First-principles data

| Crystal | Space group | Case | Functional | Remark | Segregation energy at the site closest to the fault plane (negative = bound) [eV] | E_seg at the most stable site near the fault, negative for binding [eV] | Change in fault energy per 1% of sites, estimated for a dilute random solid solution [mJ/m²] |
|---|---|---|---|---|---|---|---|
| ZnS (zinc sulfide) | F-43m, no. 216 | S-site O at the (111) ISF, q = 0 | DFT-r2SCAN | not checked against measurements | 0.002 | -0.005 | -0.3 |